First-principles data

| crystal | system | method | remark | result |
|---|---|---|---|---|
| perovskite SrHfO3 with 2 K for Sr and 1 O vacancy in 8 formula units | lowest arrangement found, stress-free, space group Pm, pseudocubic axes a ≤ b ≤ c | LDA | not checked against measurements | lattice constant a 4.044 angstrom; lattice parameter b 4.050 angstrom; length of lattice vector c 4.051 angstrom; V_f.u. 66.35 Å³; average bond angle at the anions bridging octahedra 160.2 degrees; largest deviation of α, β or γ from 90° 0.2 degrees |
| GaN in the flat-layer P6_3/mmc-type hexagonal structure (planarity imposed), with Be on 25% and Ge on 25% of cation sites | zero external stress, random alloy modelled by one Ga24Be12Ge12N48 SQS | PBEsol | not checked against measurements | a 3.168 angstrom; unit-cell dimension along the c axis 4.798 angstrom |
| AlN in the flat-layer P6_3/mmc-type hexagonal structure (planarity imposed), with Li on 8.33% and Ta on 8.33% of cation sites | zero external stress, random alloy modelled by one Al40Li4Ta4N48 SQS | r2SCAN | not checked against measurements | a 3.326 angstrom; unit-cell dimension along the c axis 4.223 angstrom |
| GaN in the flat-layer P6_3/mmc-type hexagonal structure (planarity imposed), with Ca on 8.33% and Hf on 8.33% of cation sites | Ga40Ca4Hf4N48 SQS supercell, one configuration, coherent with wurtzite (0001) at +2% biaxial strain | r2SCAN | not checked against measurements | a 3.335 angstrom; unit-cell dimension along the c axis 4.856 angstrom |
| rock salt-type GaN:Li,Hf (8.33% Li, 16.7% Hf, relative to all cations) | zero external stress, random alloy modelled by one Ga36Hf8Li4N48 SQS | r²SCAN+rVV10 | not checked against measurements | a 4.296 angstrom |
| rock salt-type AlN:Mg,V (25% Mg, 12.5% V, relative to all cations) | zero external stress, random alloy modelled by one Al30Mg12V6N48 SQS | r2SCAN | not checked against measurements | a 4.127 angstrom |
| vacancy-compensated K-doped Pca2₁ Hf0.5Zr0.5O2, K on 6.25% of cation sites and vacancies on 4.69% of O sites | zero external stress, random alloy modelled by one Hf15Zr15K2O61 SQS | r2SCAN | not checked against measurements; a more distorted form of the stress-free polar phase is lower | a 5.283 angstrom; lattice constant b 5.040 angstrom; unit-cell dimension along the c axis 5.135 angstrom |
| polar orthorhombic (Pca21) Hf0.5Zr0.5O2 with Sc on 9.38% of the cation sites and V on 9.38% of the cation sites | stress-free, one quasi-random Hf13Zr13Sc3V3O64 cell | LDA | not checked against measurements | a 5.197 angstrom; lattice constant b 4.958 angstrom; unit-cell dimension along the c axis 4.992 angstrom |